Computed values

Zn4SeS3 [P-43m], interstitial N, an ordered alloy
functional: r2SCAN with HSE06 band edges
remark: a lower state may be missing; such peaks were too low in GaN
peak emission energy E_em for electron capture at charge +1 (if radiative): 1.49 eV

zinc-blende ZnS [F-43m], Cl–H complex (Cl_S–H_i), charge 0, C2v symmetry, local vibrational mode: the 3rd highest of 4, a bend or wag of H across its bonds to Zn and Zn
functional: r2SCAN meta-GGA
harmonic wavenumber: 704 cm-1
vibrational wavenumber in the harmonic approximation using a cell with 64 sites and a single k point: 696 cm-1
harmonic frequency with the defect's H replaced by D: 511 cm-1

4H-silicon carbide, substitutional La on the C site, 4H, C(h) site, q = +3, La off-site after relaxation, no phonon-carrier scattering, n_def = 1e20 cm⁻³
functional: HSE06 (partly with r2SCAN force constants) + T-matrix and Boltzmann transport
remark: the same calculation in r2SCAN missed its lab check on dopants that give free carriers; the defect's scattering is probably a little low; from a small supercell, whose images affect the defect strongly
κ_L (⊥ c, 300 K): 107 W/m-K
lattice thermal conductivity along the c axis at 300 K: 97.9 W/m-K

a-In–Ga–Zn–O with cation ratio In:Ga:Zn = 3:2:1, Ga atom (neighbours O at 1.87, 1.90, 1.93, 1.97 and 1.98 Å; nearest metal In at 2.98 Å; 2.38 Å from the defect) at interstitial H (charge +1; as a hydroxyl; nearest metals Ga at 2.4 Å, In at 2.6 Å, Ga at 2.7 Å, Ga at 3.1 Å and Ga at 3.2 Å)
functional: r2SCAN ΔSCF
remark: not checked against measurements; a learned potential made the glass; includes a lasting rearrangement of the glass; without the cell's charged background, about 0.2 eV higher per unit of positive charge
Ga 2p XPS binding energy shift vs. the mean over Ga atoms in the defect-free film: -0.11 eV

Ga2O3 with an amorphous structure, O atom (bonded to 3 Ga; 3.89 Å from the defect) at interstitial H (charge -1; as a hydroxyl; nearest metals Ga at 2.4 Å, Ga at 2.5 Å, Ga at 2.7 Å, Ga at 3.3 Å and Ga at 3.3 Å)
functional: HSE06 on r2SCAN geometries
remark: such values missed their lab check; a learned potential made the glass; metals trap two of the electrons; includes a lasting rearrangement of the glass
¹⁷O QCC (C_Q): 6.76 MHz

clean (10-10)-oriented AlN surface, C atom (bonded to O and Mo, and to N of the surface; C-O 1.29 Å, C-Mo 2.20 Å, C-surface N 1.44 Å) of intact adsorbed Mo(CO)6, at a coverage of 1.08/nm²
functional: r2SCAN ΔSCF on r2SCAN+rVV10 geometries
remark: its lab check passed, but had no case like this; a bond of the surface opens; less sure, as electrons probably drifted into a level that the hole pulls down
C 1s core-level binding energy (CLBE, from the surface's pre-adsorption vacuum level, aligned to one measured peak): 291.16 eV

overlayer of Si adatoms on the Al/Cu-terminated θ-phase CuAl2(101) surface, slab cell with a surface area of 1.41 nm²
functional: optB88-vdW//rev-vdW-DF2
remark: not checked against measurements
E_f per adsorbate at 0.7 nm⁻² (average, referenced to SiH4(g) and H2(g)): 0.11 eV
E_f per adsorbate at 4.3 nm⁻² (average, referenced to SiH4(g) and H2(g)): -0.21 eV

tetragonal SrTiO3(001) exposing a bare SrO surface plane, etch step SF4(g) → F (on 2 Sr) + F (on 3 Sr and 1 Ti) + SF2 (on 2 O and 2 Sr), with the surface's Ti-O, Sr-O and Sr-O parted (SF4 breaking its S-F bond), 1.21 nm² slab cell
functional: RPBE//r2SCAN+rVV10
remark: not checked against measurements; the path starts from an adduct; the saddle covers only a later part of the step
reaction barrier with respect to the path's starting point: 0.00 eV
apparent activation barrier relative to the separated reactants: -2.05 eV

the gas-phase ion-pair formation e⁻ + Si(NH2)(NMe2)2 → Si(NMe2)2⁺ + NH2⁻ + e⁻
functional: CCSD(T)//ωB97X-D3(BJ)
remark: not checked against measurements
thermodynamic threshold (T = 0 K): 9.25 eV

Si2N2O (disilicon dinitride oxide), Si recoil, sinoite, axes c < b < a, struck atom with 3 N and 1 O bonds, 200-atom supercell at 0 K, kick tilted about 3° from [001], 12° from aiming at a bonded neighbour, straight-line impact parameter 0.2 Å relative to the Si atom 4.8 Å ahead, single MD run after a 22.6 eV kick
functional: r2SCAN molecular dynamics
potential energy relative to the perfect crystal at 3.61 fs: 5.67 eV
potential energy relative to the perfect crystal at 5.45 fs: 10.09 eV
potential energy relative to the perfect crystal at 7.49 fs: 9.03 eV
potential energy relative to the perfect crystal at 11.2 fs: 9.36 eV
potential energy relative to the perfect crystal at 16.95 fs: 13.65 eV
potential energy relative to the perfect crystal at 25.17 fs: 15.59 eV

shorted MIM capacitor with a wurtzite Al0.86B0.14N(0001) dielectric and Ta(111) electrodes, film of 8 cation monolayers, minority cations ordered in zigzag chains, bcc Ta strained in-plane to the film, single-domain
functional: RPBE on r2SCAN+rVV10 geometries
remark: the same calculation in HSE06 missed its lab check; an electrode reconstructed; an interface reacted
electron Schottky barrier height with polarization pointing away from the interface: 1.96 eV
Φ_n (P pointing toward the interface): 1.62 eV
hole injection barrier at the electrode from which the polarization points away: 2.55 eV
hole injection barrier at the electrode to which the polarization points: 2.88 eV

α-cristobalite SiO2(101) with a single-silanol density of 4.9 nm⁻², band of the symmetric C-H stretch of CH3 bonded to N (one mode per cell) at the reacting site after the step O-HfCl3* + MeNH2 → O-HfCl2(NHMe)* + HCl (earlier: HfCl4 binds at O-H and loses Cl as HCl), 1.6 nm² per periodic cell
functional: r2SCAN+rVV10
remark: the product may have lower forms
average bond length for the stretching mode: 1.094 Å
longitudinal Cartesian force constant between the bonded atoms: 29.4 eV/Å²